Calculated properties

VAl3(001) surface (I4/mmm), D022 structure, 16.5 Å slab, relaxed in the 1×1 cell, cut between atomic planes 2.06 Å apart, with Al outermost on one side and V and Al on the other, on the side cut with V and Al outermost, for the Al atom 2.21 Å below the outermost atom by r2SCAN (remark: r2SCAN probably overstates the clean faces' magnetism) => outward displacement from the bulk site 0.00 Å, lateral displacement from the bulk site 0.00 Å, Bader charge 0.02 e, shortest Al-Al distance 2.646 Å, atomic magnetic moment 0.02 μB
Mo (Im-3m), [0-11]-oriented step edge, as found on vicinal surfaces inclined toward (100), on the (211) face, unreconstructed, one layer high, from the vicinal (833) surface with terraces 9.9 Å wide, mean over the Mo atoms with 12 neighbours within 3.25 Å by PBEsol => outward displacement from the bulk site (normal to the vicinal surface) 0.03 Å, mean change in its bond lengths from the bulk -0.9 %, centre of its occupied d states (relative to the Fermi level) -2.58 eV
WSi2, surface step with line direction [3-31] on the (110) plane, C11b structure, unreconstructed, one layer high, from the vicinal (4 3 -3) surface with terraces 7.9 Å wide, mean over the Si atoms with 8 neighbours within 3.13 Å by PBEsol => outward displacement from the bulk site (normal to the vicinal surface) 0.01 Å, mean change in its bond lengths from the bulk -0.3 %
Ag (Fm-3m), kink in the step along [011] on the (100) surface, unreconstructed, from the vicinal (29 -5 3) surface with kinks 11.5 Å apart and terraces 10.4 Å wide, mean over the Ag atoms with 7 neighbours within 3.44 Å by PBEsol => outward displacement from the bulk site (normal to the vicinal surface) -0.12 Å, mean change in its bond lengths from the bulk -1.7 %, centre of its occupied d states (relative to the Fermi level) -4.04 eV
NiAl (Pm-3m), step running parallel to [010] on Al-terminated (100) terraces, unreconstructed, one layer high, from the vicinal (301) surface with terraces 8.6 Å wide, lowest-energy edge termination in PBEsol at midway chemical potentials, whose least coordinated atom is Al with 8 neighbours, with 0.5 fewer Al atoms per period than the crystal and its terraces would have, for the Al atom with 11 neighbours within 2.98 Å by PBEsol => outward displacement from the bulk site (normal to the vicinal surface) 0.12 Å, mean change in its bond lengths from the bulk 0.6 %
CoSi2, loosely packed step along the [11-2] direction on the (111) facet, fluorite structure, unreconstructed, terrace ending in a whole Si-Co-Si layer, one layer high, from the vicinal (132) surface with terraces 7.5 Å wide, lowest-energy edge termination in PBEsol at midway chemical potentials, whose least coordinated atom is Si with 5 neighbours, with 1 more Si atom per period than the crystal and its terraces would have, for the Co atom with 6 neighbours within 2.76 Å by PBEsol => outward displacement from the bulk site (normal to the vicinal surface) -0.06 Å, mean change in its bond lengths from the bulk -1.7 %, centre of its occupied d states (relative to the Fermi level) -2.10 eV
IrAl(100) surface (Pm-3m), 17.9 Å slab, relaxed in the 1×1 cell, cut between atomic planes 1.50 Å apart, with Al outermost on one side and Ir on the other, on the side cut with Al outermost, for the outermost Al atom by r2SCAN => outward displacement from the bulk site 0.10 Å, lateral displacement from the bulk site 0.00 Å, Bader charge 1.47 e, shortest Al-Ir distance 2.593 Å
TiC(311) surface (Fm-3m), 15.7 Å slab, relaxed in the 1×1 cell, cut between atomic planes 0.65 Å apart, with C outermost on one side and Ti on the other, on the side cut with Ti outermost, for the Ti atom 1.23 Å below the outermost atom by r2SCAN (remark: may depend on the slab's thickness; r2SCAN probably overstates the clean faces' magnetism) => outward displacement from the bulk site -0.09 Å, lateral displacement from the bulk site 0.04 Å, Bader charge 1.68 e, shortest Ti-C distance 2.046 Å, atomic magnetic moment 0.15 μB
NiSi(010) surface (Pnma), MnP-type structure, axes b < a < c, 16.7 Å slab, relaxed in the 1×1 cell, cut between atomic planes 1.67 Å apart, with Ni and Si outermost on both sides, for the Si atom 1.62 Å below the outermost atom by r2SCAN => outward displacement from the bulk site 0.00 Å, lateral displacement from the bulk site 0.04 Å, Bader charge 0.68 e, shortest Si-Ni distance 2.222 Å
Ir (Fm-3m), kink in the step along [011] on the (100) surface, unreconstructed, from the vicinal (11 -2 1) surface with kinks 8.1 Å apart and terraces 9.9 Å wide, mean over the Ir atoms with 10 neighbours within 3.25 Å by PBEsol => outward displacement from the bulk site (normal to the vicinal surface) 0.04 Å, mean change in its bond lengths from the bulk -0.6 %, centre of its occupied d states (relative to the Fermi level) -3.40 eV
ZrC (Fm-3m), (110) surface, 16.7 Å slab, relaxed in the 1×1 cell, cut between atomic planes 1.67 Å apart, with Zr and C outermost on both sides, for the Zr atom 0.04 Å below the outermost atom by r2SCAN => outward displacement from the bulk site -0.13 Å, lateral displacement from the bulk site 0.00 Å, Bader charge 1.81 e, shortest Zr-C distance 2.196 Å
RuAl (Pm-3m), step running parallel to [010] on Al-terminated (100) terraces, unreconstructed, one layer high, from the vicinal (301) surface with terraces 8.9 Å wide, second lowest-energy edge termination in PBEsol at midway chemical potentials, whose least coordinated atom is Al with 8 neighbours, with 0.5 fewer Al atoms per period than the crystal and its terraces would have, for the Ru atom with 10 neighbours within 3.09 Å by PBEsol => outward displacement from the bulk site (normal to the vicinal surface) -0.05 Å, mean change in its bond lengths from the bulk -1.4 %, centre of its occupied d states (relative to the Fermi level) -1.95 eV
PtAl2(110) surface (Fm-3m), fluorite-type structure, 16.7 Å slab, relaxed in the 1×1 cell, cut between atomic planes 2.09 Å apart, with Pt and Al outermost on both sides, for the Al atom 0.01 Å below the outermost atom by r2SCAN => outward displacement from the bulk site -0.08 Å, lateral displacement from the bulk site 0.08 Å, Bader charge 1.59 e, shortest Al-Pt distance 2.5 Å
TiSi2(001) surface (Fddd), C54 structure, axes b < a < c, 17.0 Å slab, relaxed in the 1×1 cell, cut between atomic planes 2.13 Å apart, with Ti and Si outermost on both sides, for the Si atom 0.02 Å below the outermost atom by r2SCAN => outward displacement from the bulk site -0.03 Å, lateral displacement from the bulk site 0.10 Å, Bader charge -0.63 e, shortest Si-Si distance 2.464 Å
CdTe(111) surface (F-43m), 18.9 Å slab, relaxed in the 1×1 cell, cut between atomic planes 2.84 Å apart, with Cd outermost on one side and Te on the other, on the side cut with Te outermost, for the outermost Te atom by r2SCAN (remark: may depend on the slab's thickness) => outward displacement from the bulk site 0.11 Å, lateral displacement from the bulk site 0.01 Å, Bader charge -0.49 e, shortest Te-Cd distance 2.832 Å
Rh (Fm-3m), A-type step on the (111) surface, unreconstructed, one layer high, from the vicinal (223) surface with terraces 10.8 Å wide, for the Rh atom with 7 neighbours within 3.20 Å by PBEsol => outward displacement from the bulk site (normal to the vicinal surface) -0.12 Å, mean change in its bond lengths from the bulk -1.8 %, centre of its occupied d states (relative to the Fermi level) -2.30 eV
Ru (P6_3/mmc), [1-210]-oriented step edge, as found on vicinal surfaces inclined toward (10-10), on the (10-11) face, unreconstructed, terrace ending in a close pair of planes, one layer high, from the vicinal (20-21) surface with terraces 8.5 Å wide, lowest-energy edge termination in PBEsol, whose least coordinated atom is Ru with 8 neighbours, mean over the Ru atoms with 8 neighbours within 3.15 Å by PBEsol => outward displacement from the bulk site (normal to the vicinal surface) -0.11 Å, mean change in its bond lengths from the bulk -1.6 %, centre of its occupied d states (relative to the Fermi level) -2.65 eV
Al2O3(11-20) surface (R-3c), corundum-type structure, 16.6 Å slab, relaxed in the 1×1 cell, cut between atomic planes 0.54 Å apart, with O outermost on both sides, for the O atom 1.54 Å below the outermost atom by r2SCAN => outward displacement from the bulk site 0.11 Å, lateral displacement from the bulk site 0.02 Å, Bader charge -1.69 e, shortest O-Al distance 1.862 Å
TiN (Fm-3m), (210) surface, 16.1 Å slab, relaxed in the 1×1 cell, cut between atomic planes 0.95 Å apart, with Ti and N outermost on both sides, for the N atom 0.94 Å below the outermost atom by r2SCAN (remark: r2SCAN probably overstates the clean faces' magnetism) => outward displacement from the bulk site 0.01 Å, lateral displacement from the bulk site 0.05 Å, Bader charge -1.72 e, shortest N-Ti distance 1.893 Å
Cu (Fm-3m), kink in a ledge lying along [011] on the (100) surface plane, unreconstructed, from the vicinal (11 -2 1) surface with kinks 7.6 Å apart and terraces 9.3 Å wide, mean over the Cu atoms with 7 neighbours within 3.03 Å by PBEsol => outward displacement from the bulk site (normal to the vicinal surface) -0.12 Å, mean change in its bond lengths from the bulk -1.9 %, centre of its occupied d states (relative to the Fermi level) -2.40 eV
W (Im-3m), step along [001] on the (110) surface, unreconstructed, one layer high, from the vicinal (310) surface with terraces 4.5 Å wide, for the W atom with 13 neighbours within 3.28 Å by PBEsol => outward displacement from the bulk site (normal to the vicinal surface) 0.01 Å, mean change in its bond lengths from the bulk -0.6 %, centre of its occupied d states (relative to the Fermi level) -3.09 eV
Ti (P63/mmc), close-packed steps (A and B in turn) on the (0001) surface, unreconstructed, one layer high, from the vicinal (01-19) surface with terraces 11.3 Å wide, mean of two alternating steps, mean over the Ti atoms with 7 neighbours within 3.41 Å by PBEsol => outward displacement from the bulk site (normal to the vicinal surface) -0.23 Å, mean change in its bond lengths from the bulk -3.0 %, centre of its occupied d states (relative to the Fermi level) -1.00 eV
SiC(10-10) surface (P6_3mc), 4H polytype, 16.0 Å slab, relaxed in the 1×1 cell, cut between atomic planes 0.89 Å apart, with Si and C outermost on both sides, for the C atom 0.81 Å below the outermost atom by r2SCAN => outward displacement from the bulk site -0.05 Å, lateral displacement from the bulk site 0.02 Å, Bader charge -2.47 e, shortest C-Si distance 1.813 Å
Ta (Im-3m), surface step with line direction [001] on the (110) plane, unreconstructed, one layer high, from the vicinal (750) surface with terraces 13.9 Å wide, mean over the Ta atoms with 10 neighbours within 3.41 Å by PBEsol => outward displacement from the bulk site (normal to the vicinal surface) -0.11 Å, mean change in its bond lengths from the bulk -1.4 %, centre of its occupied d states (relative to the Fermi level) -1.57 eV
NiSi2, A-type step on the (111) surface, fluorite structure, unreconstructed, terrace ending in a whole Si-Ni-Si layer, one layer high, from the vicinal (335) surface with terraces 12.1 Å wide, second lowest-energy edge termination in PBEsol at midway chemical potentials, whose least coordinated atom is Si with 5 neighbours, with 1 more Si atom per period than the crystal and its terraces would have, for the Si atom with 5 neighbours within 2.80 Å by PBEsol => outward displacement from the bulk site (normal to the vicinal surface) -0.28 Å, mean change in its bond lengths from the bulk -2.9 %
InSb(110) surface (F-43m), 18.5 Å slab, relaxed in the 1×1 cell, cut between atomic planes 2.32 Å apart, with In and Sb outermost on both sides, for the In atom 0.83 Å below the outermost atom by r2SCAN => outward displacement from the bulk site -0.55 Å, lateral displacement from the bulk site 0.48 Å, Bader charge 0.46 e, shortest In-Sb distance 2.807 Å
MoSi2, surface step with line direction [1-11] on the (110) plane, C11b structure, unreconstructed, one layer high, from the vicinal (3 2 -1) surface with terraces 9.8 Å wide, lowest-energy edge termination in PBEsol at midway chemical potentials, whose least coordinated atom is Si with 5 neighbours, stoichiometric, for the Si atom with 5 neighbours within 3.13 Å by PBEsol => outward displacement from the bulk site (normal to the vicinal surface) -0.09 Å, mean change in its bond lengths from the bulk -2.8 %
In(100) surface (I4/mmm), body-centred tetragonal structure, 16.1 Å slab, relaxed in the 1×1 cell, cut between atomic planes 1.61 Å apart, for the outermost In atom by r2SCAN (remark: in r2SCAN the structure is unstable, or nearly so, even before it's strained) => outward displacement from the bulk site -0.17 Å, lateral displacement from the bulk site 0.00 Å, Bader charge 0.06 e, shortest In-In distance 3.134 Å
Al3Sc, A step (close-packed, with a square microfacet) on the (111) surface, L12 structure, unreconstructed, one layer high, from the vicinal (223) surface with terraces 11.6 Å wide, lowest-energy edge termination in PBEsol at midway chemical potentials, whose least coordinated atom is Sc with 7 neighbours, with 0.33 more Sc atoms per period than the crystal and its terraces would have, mean over the Al atoms with 9 neighbours within 3.46 Å by PBEsol => outward displacement from the bulk site (normal to the vicinal surface) 0.14 Å, mean change in its bond lengths from the bulk 0.7 %
GaSb(110) surface (F-43m), 19.5 Å slab, relaxed in the 1×1 cell, cut between atomic planes 2.17 Å apart, with Ga and Sb outermost on both sides, for the Sb atom 2.46 Å below the outermost atom by r2SCAN => outward displacement from the bulk site -0.03 Å, lateral displacement from the bulk site 0.02 Å, Bader charge -0.37 e, shortest Sb-Ga distance 2.621 Å
Co (P63/mmc), open step along [1-100] on the (0001) surface, unreconstructed, one layer high, from the vicinal (11-28) surface with terraces 4.9 Å wide, mean of two alternating steps, mean over the Co atoms with 6 neighbours within 2.92 Å by PBEsol => outward displacement from the bulk site (normal to the vicinal surface) -0.13 Å, mean change in its bond lengths from the bulk -2.8 %, centre of its occupied d states (relative to the Fermi level) -2.05 eV, atomic magnetic moment 1.89 μB
NbC(211) surface (Fm-3m), 15.6 Å slab, relaxed in the 1×1 cell, a cut that shares one atomic plane's atoms between the two sides, with C outermost on one side and Nb on the other, on the side cut with Nb outermost, for the Nb atom 1.67 Å below the outermost atom by r2SCAN (remark: may depend on the slab's thickness; r2SCAN probably overstates the clean faces' magnetism) => outward displacement from the bulk site -0.04 Å, lateral displacement from the bulk site 0.10 Å, Bader charge 1.54 e, shortest Nb-C distance 2.137 Å